Formula	Space group	Method	Cell volume per atom [Å3/atom]
Co3Pd	Imm2	MEAM (force field)	12